Simulation summary

rev-vdW-DF2//r2SCAN+rVV10 predicts that the etch step (*O)3Si(CH3) + HCl(g) → (*O)2SiCl(CH3) + *OH (HCl breaking the Si-O back bond) on amorphous SiO2 with 4.1 Si-CH3 per nm² (at the Si that starts bonded to O at 1.61, O at 1.64, O at 1.66 and C at 1.84 Å, whose 1.66 Å bond breaks, 1.45 nm² cell) (remark: r2SCAN+rVV10 missed its lab check on barriers; may include the release of crowding strain; one patch of a glass that a learned potential made; one site of one small amorphous model) has an energy barrier from the adsorbed reactants to the transition state of 1.33 eV, a transition-state energy minus the sum of the isolated reactant energies of 0.96 eV and an E_a,rev of 2.00 eV.
RPBE//r2SCAN+rVV10 gives the reaction SiH2* → SiH* + H* (decomposition of an adsorbed fragment; the group's H moves to a surface Si atom that is bonded to its site) bridging neighbouring atoms of two dimers in one row (Si and Si) on otherwise clean Si(001)-2×1, strained by +3.0% in its plane (2.51 nm² cell) (remark: r2SCAN+rVV10 missed its lab check on barriers; a bare dimer is flat rather than buckled in some state; a state with two lone dangling bonds may have a lower, spin-polarized form; on this stretched face a flat dimer may be lower; the reference surface isn't in its lowest form) an energy barrier measured from the start of the path of 0.69 eV, an E_a,rev of 0.66 eV and an overall energy barrier (largest rise from any state to a later one) of 0.80 eV.
r2SCAN+rVV10 predicts that the reaction Ge-H* + PH3 → Ge-PH2* + H2 on Si0.5Ge0.5(100)-(2×1), with one H on each dimer atom (1.22 nm² cell) (remark: this method missed its lab check on barriers; one random arrangement of the alloy) has an E_a from the adsorbed state of 2.13 eV and a transition-state level, with the zero of energy at the separated reactants of 1.90 eV.
RPBE//r2SCAN+rVV10 predicts that the reaction N-H* + SiMe3(NMe2) → N-SiMe3* + HNMe2 (first ligand exchange) on β-Si3N4(10-10) with 4.5 NH2 and 4.5 NH per nm² (1.32 nm² cell) (remark: r2SCAN+rVV10 missed its lab check on barriers) has an activation barrier from the adsorbed state of 2.08 eV, a ΔE‡ measured from the infinitely separated reactants of 2.44 eV, a reverse barrier height with respect to the products in their adsorbed state of 1.72 eV and an overall barrier height, largest energy difference between any state and a later, higher one, counting desorption of 2.44 eV.